DFT results

We ran GGA-PBEsol on Cd3S2Se (space group Immm) (under an applied pressure of 1.5 GPa) and found that its lowest optical-branch frequency at the BZ center (negative for an imaginary mode) is 57.51 cm⁻¹. We ran HSE06+D3 on GaSeI (space group C2/m) (with the lattice vectors of AlSeI) and found that its lowest optical-branch frequency at the BZ center (negative for an imaginary mode) is 24.83 cm⁻¹. We ran PET-OMAD-S (machine-learned potential) on Hf2V3Pt (space group R-3m) and found that its lowest optical-branch frequency at the BZ center (negative for an imaginary mode) is 107.3 cm⁻¹. We ran GGA-PBEsol on NbNiGe (space group P4/nmm) and found that its lowest optical-branch frequency at the BZ center (negative for an imaginary mode) is 104.9 cm⁻¹, its ρab (phonon-limited, 300 K) is 48.06 uOhm cm, its phonon-limited electrical resistivity ρc at 300 K is 18.15 uOhm cm, its e-ph coupling constant is 0.338 and its 300 K electron mean free path is 4.229 nm.